| Formula | Symmetry | Case | Method | Remark | ΔE_sub [eV] |
|---|---|---|---|---|---|
| AlGa5Sb6 | Pmm2, no. 25 | point defect In_Ga (site 2 of 3), 1-in-10 replacement | rVV10 | doubtful: it includes the strain energy of another functional's geometry | 0.18 |
| ordered Sn0.25Si0.75 | Pm, no. 6 | point defect Bi_Sn (site 3 of 3), 1-in-6 replacement | r2SCAN+SOC | doubtful: it includes the strain energy of another functional's geometry | 0.98 |
| 1T-ZrTe2 | P-3m1 | Pt substituting for Zr, 1 in 9 | PET-OMat-S (machine-learned potential) | doubtful: it includes the strain energy of another functional's geometry | 2.51 |
| V2Ru3Zn | P4/mmm | Cu substituting for Ru (next to 6 Ru and 8 V), 1 in 12 | PET-OMat-S (machine-learned potential) | - | 0.84 |
| Zn2HfY | P4/mmm, no. 123 | point defect Li_Zn, 1-in-16 replacement | MACE-MPA-0 (machine-learned potential) | - | 0.94 |
| SnSr2O4 | P42/ncm, no. 138 | point defect As_O (site 3 of 3), 1-in-16 replacement | HSE06 | doubtful: it includes the strain energy of another functional's geometry | 6.37 |
| kesterite Cu2ZnSnSe4 | I-4 | Ga substituting for Sn, 1 in 4 | r²SCAN | - | -0.63 |
| Tl2AgNaF6 | R3, no. 146 | point defect Cl_F (2-fold site), 1-in-18 replacement | optB88-vdW | doubtful: it includes the strain energy of another functional's geometry | 1.38 |
| ordered WSe0.5Te1.5 | P-3m1, no. 164 | point defect As_Se, 1-in-8 replacement | HSE06 | doubtful: it includes the strain energy of another functional's geometry | 1.43 |
| Sc2Pt8As | P4/mmm | Ge substituting for As, 1 in 4 | SevenNet-l3i5 (machine-learned potential) | - | -0.44 |
| LiBC | P63/mmc | Cd substituting for B, 1 in 18 | PET-OMAD-S (machine-learned potential) | - | 7.72 |
| RhCrAs | P31m, no. 157 | point defect Mo_Cr, 1-in-9 replacement | SevenNet-0 (machine-learned potential) | not the ground state | 0.10 |
| TaAs | I41md, no. 109 | point defect Pt_Ta, 1-in-18 replacement | PBEsol | - | 2.64 |
| Pd4Sr2P3 | I-4m2, no. 119 | point defect Cl_P (4-fold site), 1-in-15 replacement | r2SCAN+D3(BJ)-ATM | - | 0.16 |
| In2PtY6 | P-62m, no. 189 | point defect Ta_Y (14-fold site), 1-in-18 replacement | r2SCAN+SOC | doubtful: it includes the strain energy of another functional's geometry | 1.41 |
| Pt4SSe7 | P3m1 | Rh substituting for Pt (site 4 of 4), 1 in 12 | r2SCAN+SOC | doubtful: it includes the strain energy of another functional's geometry | -0.13 |